Computed values

substitutional beryllium on an tungsten site in a-W50Si20N30, mean over sites; RPBE on r²SCAN geometries (remark: not checked against measurements; a learned potential made the glass); formation energy of the substitutional atom, bulk Be and W references: 0.06 eV
freestanding ZrO2 membrane with (001) faces and 6 cation layers, derived from the monoclinic P21/c polymorph, 2×1 cell, bare, doped with 1 Ge for Zr per 54 Å² cell, dopants in the outermost cation layer; one-shot HSE06 on r²SCAN+rVV10 orbitals and geometries (remark: not checked against measurements; the k-mesh can miss a band edge); depth of the valence band maximum below the vacuum level of the face near the dopants: 8.63 eV; ionisation potential of the surface furthest from the dopants: 8.86 eV; electron affinity Eea of the film face nearer the dopant atoms: 3.14 eV; χ (surface far from the dopants): 3.37 eV; calculated band gap Eg (counting any surface states): 5.49 eV
a-InGaO (In:Ga = 3:1), O atom (bonded to 4 In; 3.65 Å from the defect) at interstitial H (charge +1; as a hydroxyl; nearest metals In at 2.4 Å, In at 2.6 Å, Ga at 2.8 Å, In at 2.8 Å and In at 3.0 Å); r2SCAN (remark: such values missed their lab check; a learned potential made the glass; includes a lasting rearrangement of the glass; the sign means little, as η is near 1); C_Q (e²qQ/h) of ¹⁷O: -2.80 MHz; quadrupole asymmetry parameter η: 0.95
TiN(100), N→O substituted (1.4 nm⁻²), from the bare surface, recoil ejection of Ti from the surface, kick along the outward normal to the Ti atom, which has 4 Ti-N and 1 Ti-O bonds to the surface and lies 0.20 Å below the highest atom, 0.71 nm² cell at 0 K, one trajectory after a recoil of 8.854 eV; r²SCAN molecular dynamics; force on Ti at 9.01 fs (positive back toward the surface): 2.10 eV/Å; force on Ti at 18.96 fs (positive back toward the surface): 3.55 eV/Å; force on Ti at 28.37 fs (positive back toward the surface): 3.92 eV/Å; force on Ti at 42.15 fs (positive back toward the surface): 3.11 eV/Å; force on Ti at 58.84 fs (positive back toward the surface): 1.60 eV/Å; force on Ti at 81.29 fs (positive back toward the surface): 0.77 eV/Å